A (001)-oriented surface of O6PdSe2 (space group P21/c) (O termination above Se, from the bulk band edges) was studied in r²SCAN, where its EA equals 5.46 eV.